r2SCAN+rVV10 predicts that an O atom (bonded to C, and to Ta of the surface; accepting an H bond from O) of intact adsorbed hexafluoroacetylacetone (enol) on TaN(100) (cubic, clean, distorted) (coverage 0.65 per nm²) (remark: the thin slab distorts; the surface is metastable, as it has a lower form) has a bond distance R(O–C) of 1.33 Å, an O–Ta bond length to the surface of 2.10 Å, an accepted H-bond length (H···acceptor, O donor) of 1.97 Å and a height relative to the topmost heavy atom of the surface before adsorption of 1.4 Å.

r2SCAN+rVV10 gives an O atom (bonded to C, and to 2 Mo of the surface; one of 2 alike) of intact adsorbed CO2 on bare Mo(110) (coverage 0.89 per nm²) (remark: at best metastable, as a reacted form is lower) a bond distance R(O–C) of 1.35 Å, a shortest O–Mo bond length to the surface of 2.15 Å, a d_max(O–Mo_surf) of 2.27 Å and a height relative to the topmost heavy atom of the surface before adsorption of 1.8 Å.

r2SCAN+rVV10 predicts that an O atom (in CO; bonded to C) of the adsorbed product of the step Ru(dmbd)(CO)3 → Ru(dmbd)(CO)2* + CO* (dmbd = 2,3-dimethylbutadiene) on bare Co(0001) surface (coverage 1.19 per nm²) (remark: the product may have lower forms) has a bond distance R(O–C) of 1.19 Å and a height relative to the topmost heavy atom of the surface before adsorption of 2.6 Å.

r2SCAN+rVV10 predicts that an O atom (in a molecule with no bond to the surface; bonded to C; one of 6 alike) of intact adsorbed W(CO)6 on OH-terminated amorphous SiO2 (4.1 OH nm⁻²) (coverage 0.69 per nm²) (remark: one small patch, and a learned potential made the glass; the surface is metastable, as it has a lower form) has a bond distance R(O–C) of 1.14 Å and a height relative to the topmost heavy atom of the surface before adsorption of 3.7 Å.

r²SCAN gives the O_i-O_C complex in 4H-SiC (4H polytype, charge +2, Cs symmetry) an O-C bond distance at the defect site of 1.456 Å, a mean separation of 3 neighboring silicon atoms from the defect's oxygen atom closest to silicon of 1.814 Å and a total magnetic moment (spin contribution) of 0 μB.

r2SCAN+rVV10 gives an O atom (in a molecule with no bond to the surface; bonded to C; accepting an H bond from N) of intact adsorbed acetic acid on β-Si3N4 (0001) with surface densities of 6.0 nm⁻² for NH2 and 6.0 nm⁻² for NH (coverage 0.67 per nm²) a bond distance R(O–C) of 1.22 Å, an accepted H-bond length (H···acceptor, N donor) of 2.17 Å and a height relative to the topmost heavy atom of the surface before adsorption of 2.3 Å.

r2SCAN+rVV10 predicts that an O atom (in CO; bonded to C) of reacted Cr(CO)6 (split into C5CrO5 (on Ru) and CO (on Ru)) on Ru(0001) slab with an ordered (2×2) overlayer of O adatoms in threefold hcp positions (¼ monolayer) (coverage 0.99 per nm²) (remark: other products may be lower) has a bond distance R(O–C) of 1.15 Å and a height relative to the topmost heavy atom of the surface before adsorption of 1.8 Å.

RPBE at r2SCAN's lattice predicts that the O_i-C_Al complex in corundum (Al2O3) (charge -1, C1 symmetry) has a shortest O–C bond length at the defect of 1.170 Å.

r2SCAN+rVV10 predicts that an O atom (in C6H15O3Si; bonded to C and Si; one of 2 alike) of reacted Si(OEt)4 (split into C6H15O3Si (on O and Zn) and C2H5O (on Zn)) on clean surface of InGaZnO4 in the amorphous phase (coverage 0.86 per nm²) (remark: one small patch, and a learned potential made the glass; other products may be lower) has a bond distance R(O–C) of 1.44 Å, a bond distance R(O–Si) of 1.61 Å and a height relative to the topmost heavy atom of the surface before adsorption of 1.2 Å.

r2SCAN+rVV10 gives an O atom (in CO; bonded to C) of reacted Mo(CO)6 (split into C5MoO5 (on Co and Si) and CO (on Co)) on CoSi2(111) without adsorbates, its outer trilayer consisting of one Co plane between two Si planes (coverage 0.91 per nm²) (remark: other products may be lower) a bond distance R(O–C) of 1.15 Å and a height relative to the topmost heavy atom of the surface before adsorption of 2.6 Å.

r2SCAN+rVV10 gives an O atom (bonded to C and Sn; one of 4 alike) of gaseous bis(acetylacetonato)tin (Sn(acac)2) (isolated molecule) a bond distance R(O–C) of 1.26 Å and a bond distance R(O–Sn) of 2.26 Å.

r2SCAN+rVV10 gives an O atom (bonded to C, and to Cu of the surface; accepting an H bond from O) of intact adsorbed acetylacetone (enol) on bare Cu(111) (coverage 1.14 per nm²) a bond distance R(O–C) of 1.27 Å, an O–Cu bond length to the surface of 2.27 Å, an accepted H-bond length (H···acceptor, O donor) of 1.57 Å and a height relative to the topmost heavy atom of the surface before adsorption of 2.4 Å.

r2SCAN+rVV10 gives an O atom (in C5MoO5; bonded to C, and to 2 W of the surface) of the adsorbed product of the step Mo(CO)6 → Mo(CO)5* + CO* on bare W(110) (coverage 0.88 per nm²) (remark: the product may have lower forms) a bond distance R(O–C) of 1.39 Å, a shortest O–W bond length to the surface of 2.11 Å, a d_max(O–W_surf) of 2.23 Å and a height relative to the topmost heavy atom of the surface before adsorption of 1.7 Å.

r2SCAN+rVV10 gives an O atom (in CO; bonded to C) of reacted Ni(CO)4 (split into C3NiO3 (on Al and Ni) and CO (on Ni)) on bare NiAl(110) (coverage 1.08 per nm²) (remark: other products may be lower) a bond distance R(O–C) of 1.15 Å and a height relative to the topmost heavy atom of the surface before adsorption of 2.9 Å.

r2SCAN+rVV10 gives an O atom (in C2H3O2; bonded to C; accepting an H bond from N) of reacted acetic acid (split into C2H3O2 (on Hf) and H (on N)) on aminated m-HfO2(001) (3.8 μ-NH2 nm⁻², 3.8 μ-OH nm⁻²) (coverage 0.95 per nm²) (remark: the surface is metastable, as it has a lower form; other products may be lower) a bond distance R(O–C) of 1.22 Å, an accepted H-bond length (H···acceptor, N donor) of 1.83 Å and a height relative to the topmost heavy atom of the surface before adsorption of 2.0 Å.

r2SCAN+rVV10 predicts that an O atom (bonded to C; the lower in binding energy of 2 such; one of 3 alike) of gaseous pentacarbonyliron (Fe(CO)5) (isolated molecule) has a bond distance R(O–C) of 1.14 Å.

r2SCAN+rVV10 gives an O atom (bonded to C; one of 4 alike) of intact adsorbed Mo(CO)6 on Ir(111) with one fcc-bound O atom per four top-layer Ir atoms (2×2 periodicity) (coverage 0.98 per nm²) (remark: partly dissociated, with a bond stretched by over 18%; at best metastable, as a reacted form is lower; a bond of the surface opens) a bond distance R(O–C) of 1.14 Å and a height relative to the topmost heavy atom of the surface before adsorption of 2.0 Å.

r2SCAN+rVV10 gives an O atom (in CO; bonded to C; one of 2 alike) of reacted dicobalt hexacarbonyl tert-butylacetylene (split into C10H9Co2O4 (on Al and Ru), 2 × CO (on Ru) and H (on Ru)) on bare RuAl(110) (coverage 1.00 per nm²) (remark: other products may be lower) a bond distance R(O–C) of 1.16 Å and a height relative to the topmost heavy atom of the surface before adsorption of 2.9 Å.

r2SCAN+rVV10 gives an O atom (in C4H9O; bonded to C, and to Si of the surface) of reacted butanal (turned into C4H9O (with H from the slab, on Si)) on Si(100)-(2×1):H with H–Si–Si–H dimers (coverage 0.85 per nm²) (remark: other products may be lower) a bond distance R(O–C) of 1.43 Å, an O–Si bond length to the surface of 1.65 Å and a height relative to the topmost heavy atom of the surface before adsorption of 1.6 Å.

r2SCAN+rVV10 predicts that an O atom (bonded to C) of gaseous carbon monoxide (CO) (isolated molecule) has a bond distance R(O–C) of 1.13 Å.

r2SCAN+rVV10 predicts that an O atom (in C5O5W; bonded to C and W) of the adsorbed product of the step W(CO)5* → W(CO)4* + CO* (earlier: W(CO)6 dissociates at its bond to CO) on bare Rh(111) surface (coverage 1.01 per nm²) (remark: the product may have lower forms) has a bond distance R(O–C) of 1.24 Å, a bond distance R(O–W) of 2.32 Å and a height relative to the topmost heavy atom of the surface before adsorption of 2.6 Å.

r2SCAN+rVV10 gives an O atom (in C2F3O2; bonded to C, and to Zr of the surface) of reacted CF3COOH (split into C2F3O2 (on Zr) and H (on O)) on hydroxylated m-ZrO2(-111) at a bridging OH coverage of 4.5 nm⁻² (coverage 0.75 per nm²) (remark: other products may be lower) a bond distance R(O–C) of 1.26 Å, an O–Zr bond length to the surface of 2.24 Å and a height relative to the topmost heavy atom of the surface before adsorption of 0.5 Å.

r2SCAN+rVV10 gives an O atom (bonded to C and In) of gaseous isopropoxodimethylindium (InMe2(OiPr)) (isolated molecule) a bond distance R(O–C) of 1.41 Å and a bond distance R(O–In) of 2.02 Å.

r2SCAN+rVV10 predicts that an O atom (in C2F3O2; bonded to C; accepting 2 H bonds from O) of the adsorbed product of the step OH* + CF3COOH → O2CCF3* + H2O on hydroxyl-terminated MgO(111) with 13.1 bridging OH groups per square nanometer (coverage 1.09 per nm²) (remark: the product may have lower forms) has a bond distance R(O–C) of 1.22 Å, a min. accepted H-bond length (H···A, donor O) of 1.89 Å and a height relative to the topmost heavy atom of the surface before adsorption of 2.1 Å.